Cs2KLa3TeSe5 (Cm) | r2SCAN | mean bond length at the Te site for 3-fold coordination 3.257 Å | mean bond length at the Se site for 3-fold coordination 3.045 Å
Pt3SSe4Te (P1) | r²SCAN+D3(BJ) | mean bond length at the Te site for 3-fold coordination 2.630 Å
HfZrTiTeS5 (P1) | r²SCAN+D3(BJ) | mean bond length at the Te site for 3-fold coordination 2.851 Å
S2Se5TeW4 (Cm) | r²SCAN+rVV10 | mean bond length at the Te site for 3-fold coordination 2.699 Å | mean bond length at the Se site for 3-fold coordination 2.529 Å
Al2Ga2S2Se3Te (P1) | r2SCAN | mean bond length at the Te site for 3-fold coordination 2.628 Å
Ga2SSeTe (Cc) | r2SCAN | mean bond length at the Te site for 3-fold coordination 2.636 Å | mean bond length at the S site for 3-fold coordination 2.358 Å
In2Ga2STe3 (Pm) | r²SCAN+D3(BJ) | mean bond length at the Te site for 3-fold coordination 2.744 Å
SSn4Te5 (C2/m) | rVV10 | mean bond length at the Te site for 3-fold coordination 3.042 Å | mean bond length at the S site for 3-fold coordination 2.976 Å